GGA-PBEsol predicts that HfTi7Si8 (space group Pmmm) (-0.8% uniaxial strain along [010]) has a maximum distance from Si to its first-shell neighbors of 2.918 angstrom and an avg. transverse strain ε_T of 0.325 %. GGA-PBE predicts that Pt3PdGeSi3 (space group Pm, No. 6) (under biaxial strain of +1.6% in the (001) plane) has a maximum distance from Si to its first-shell neighbors of 3.003 angstrom and a strain perpendicular to the (001) plane of -1.568 %. GGA-PBEsol predicts that GeSi2O6 (space group C2, No. 5) (+2.4% [001] uniaxial strain) has a maximum distance from Si to its first-shell neighbors of 1.632 angstrom and an avg. transverse strain ε_T of -0.446 %. r²SCAN predicts that Sn3Si4C5Ge2 (space group Cm, No. 8) (at p = 1.5 GPa) has a maximum distance from Si to its first-shell neighbors of 1.991 angstrom and a (V − V_0)/V_0 of -1.352 %. GGA-PBE predicts that orthorhombic tridymite (silica) (space group C2221, No. 20) (under biaxial strain of -2% in the (001) plane) has a maximum distance from Si to its first-shell neighbors of 1.626 angstrom and a strain perpendicular to the (001) plane of 0.060 %. r²SCAN gives PtPdGeSi (space group P21/m, No. 11) (under biaxial strain of +1% in the (100) plane) a maximum distance from Si to its first-shell neighbors of 2.592 angstrom and a strain perpendicular to the (100) plane of -0.891 %. r²SCAN predicts that Sn5Si7 (space group Cm, No. 8) (under biaxial strain of +1% in the (001) plane) has a maximum distance from Si to its first-shell neighbors of 2.642 angstrom and a strain perpendicular to the (001) plane of -0.473 %. r²SCAN gives HfTi2SiO8 (space group Pm, No. 6) (+3% [010] uniaxial strain) a maximum distance from Si to its first-shell neighbors of 1.937 angstrom and an avg. transverse strain ε_T of -0.909 %.